Simulation summary

With HSE06-D3(BJ) on r2SCAN+rVV10 geometries, we obtain for a lone CO molecule on free-standing monolayer 1H-MoS<sub>2</sub> with a hole of one ring made by removing three Mo and three S columns (remark: r2SCAN+rVV10 missed its lab check on the few such cases measured; the empty sheet may be in a higher spin state; the molecule can also react with the sheet) an adsorption energy (in its physisorption well, negative if bound) of -0.191 eV.

With r2SCAN+rVV10 on rescaled rev-vdW-DF2 geometries, we obtain for the N adatom on Nb(110) (1.6 N atoms/nm², most stable site) (remark: the same calculation in rev-vdW-DF2 missed its lab check on pure metals) an adsorption energy (N taken from gaseous NH3 minus 3/2 H2, negative if exothermic) of -2.01 eV.

With RPBE//r2SCAN+rVV10, we obtain for the reaction GaCl(g) → GaCl* (adsorption of a growth species) on In-adatom-stabilized clean InN(000-1)-(2×2) surface (1.30 nm² cell) (remark: not checked against measurements; a bond of the slab itself opens) an adsorption energy (negative if bound) of -2.27 eV.

With BEEF-vdW on rescaled rev-vdW-DF2 geometries, we obtain for atomic P on the Si/Ti-terminated C54-TiSi2(131) surface (axes a < b < c, 1.4 P atoms/nm², most stable site) (remark: the same calculation in rev-vdW-DF2 missed its lab check on pure metals) an adsorption energy (P taken from gaseous PH3 minus 3/2 H2, negative if exothermic) of -1.70 eV.